At the PET-MAD-S 1.6+D3(BJ) (machine-learned potential) level, AgCuGa2Te3Se (Cm) shows a relative energy vs. the P1 ordering with 67% heteroatomic pairs of 11.37 meV/atom.

At the PBE0+SOC level, MgIn2SeSTe2 (P1) (P1 ordered phase, 50% dissimilar pairs) (remark: doubtful: it includes the strain energy of another functional's geometry) shows a relative energy vs. the P1 ordering with 67% heteroatomic pairs of 16.80 meV/atom.

At the GAM level, Zr3S2Te2Se2 (P1) (P1 order with 60% unlike pairs) (remark: doubtful: it includes the strain energy of another functional's geometry) shows a relative energy vs. the P1 ordering with 67% heteroatomic pairs of 0.609 meV/atom.

According to PET-OMat-S (machine-learned potential), Ag2Al2S2TeSe (P1) (P1 ordered phase, 50% dissimilar pairs) has a relative energy vs. the P1 ordering with 67% heteroatomic pairs of 154.1 meV/atom.

At the rev-vdW-DF2 level, HfZr2S5Te (P1) (P1 ordered phase, 56% dissimilar pairs) shows a relative energy vs. the P1 ordering with 67% heteroatomic pairs of 0.061 meV/atom.

At the MS1 level, In5As2P2Sb (P1) (P1 ordered phase, 56% dissimilar pairs) (remark: doubtful: it includes the strain energy of another functional's geometry) shows a relative energy vs. the P1 ordering with 67% heteroatomic pairs of 1.055 meV/atom.

At the GGA-PBEsol level, Zn5Te2SSe2 (P1) (P1 ordered phase, 50% dissimilar pairs) shows a relative energy vs. the P1 ordering with 67% heteroatomic pairs of 1.459 meV/atom.